Calculated properties

| crystal | space group | case | theory | remark | result |
|---|---|---|---|---|---|
| A15 niobium stannide | Pm$\bar{3}$n | - | DFT-PBEsol | - | mean density of states in a window of roughly ±0.4 eV centred on E$_{F}$ 1.181 states/eV per atom |
| NbCo$_{4}$Cu | F$\bar{4}$3m | neutral Co$_{Nb}$, 24-atom supercell | MS1 | doubtful: the cells may be in different spin or electronic states, so their differences needn't come from the stated change | mean density of states in a window of roughly ±0.4 eV centred on E$_{F}$ 0.790 states/eV per atom; degree of spin polarisation around E$_{F}$ -39.63 %; total spin moment per cell 25.55 μB; largest atomic spin magnetic moment 2.143 μB |
| Pd$_{3}$In | Pm$\bar{3}$m | Pt$_{In}$, 12.5% Pt-doped | DFT-r2SCAN | - | mean density of states in a window of roughly ±0.4 eV centred on E$_{F}$ 0.780 states/eV per atom |
| Ti$_{6}$N$_{2}$O | P$\bar{3}$1m | - | DFT (LDA) | - | mean density of states in a window of roughly ±0.4 eV centred on E$_{F}$ 0.763 states/eV per atom |
| Cs$_{2}$KCdF$_{6}$ | C2/m | neutral Cd$_{i}$, 30-atom supercell | vdW-DF3-opt2 | - | mean density of states in a window of roughly ±0.4 eV centred on E$_{F}$ 0.388 states/eV per atom |
| In$_{6}$AsSb$_{5}$ | P$\bar{1}$ | S$_{Sb}$ (site 3 of 3), 1-in-10 replacement | vdW-DF2 | - | mean density of states in a window of roughly ±0.4 eV centred on E$_{F}$ 0.539 states/eV per atom |
| Ca$_{3}$Ga$_{2}$Ge$_{4}$ | C2/m | In$_{Ge}$ (next to 1 Ga and 2 Ge), 1-in-12 replacement | rev-vdW-DF2 | - | mean density of states in a window of roughly ±0.4 eV centred on E$_{F}$ 0.248 states/eV per atom |
| Sc$_{3}$As$_{2}$Te | P6$_{3}$/mmc | Cl$_{Te}$, 1-in-8 replacement | DFT-HSE06 | - | mean density of states in a window of roughly ±0.4 eV centred on E$_{F}$ 0.259 states/eV per atom |
| Zr$_{4}$Au$_{3}$In | P4/mmm | - | r2SCAN+SOC | - | mean density of states in a window of roughly ±0.4 eV centred on E$_{F}$ 0.911 states/eV per atom |
| LaIrO$_{5}$ | C2/c | N$_{O}$ (site 1 of 3), 5% N-doped | DFT-r2SCAN | - | mean density of states in a window of roughly ±0.4 eV centred on E$_{F}$ 0.409 states/eV per atom; degree of spin polarisation around E$_{F}$ 34.18 %; total spin moment per cell 4.991 μB; largest atomic spin magnetic moment 0.556 μB |
| Ta$_{2}$V$_{3}$Ni | R$\bar{3}$m | neutral Vac$_{Ta}$, 24-atom supercell | r2SCAN-L | - | mean density of states in a window of roughly ±0.4 eV centred on E$_{F}$ 1.125 states/eV per atom |
| La$_{2}$PtCuGe$_{4}$ | C2 | K$_{La}$ (next to 4 Cu, 10 Ge and 1 Pt), 1-in-8 replacement | DFT-HSE06 | - | mean density of states in a window of roughly ±0.4 eV centred on E$_{F}$ 0.274 states/eV per atom |
| CaPtAs | P$\bar{6}$m2 | - | r2SCAN-L | doubtful | mean density of states in a window of roughly ±0.4 eV centred on E$_{F}$ 0.427 states/eV per atom |
| Nb$_{6}$Mo$_{5}$Ge | C2/m | neutral Ge$_{Mo}$ (site 2 of 3), 24-atom supercell | DFT-r2SCAN | - | mean density of states in a window of roughly ±0.4 eV centred on E$_{F}$ 0.559 states/eV per atom |
| Co$_{3}$Ni$_{2}$O$_{8}$ | C2/m | - | DFT-r2SCAN | - | mean density of states in a window of roughly ±0.4 eV centred on E$_{F}$ 0.424 states/eV per atom; degree of spin polarisation around E$_{F}$ 14.01 %; largest atomic spin magnetic moment 1.434 μB |
| Pd$_{5}$Au$_{2}$Cu | I4/mmm | neutral Cu$_{Au}$, 32-atom supercell | DFT-PBEsol | - | mean density of states in a window of roughly ±0.4 eV centred on E$_{F}$ 1.080 states/eV per atom |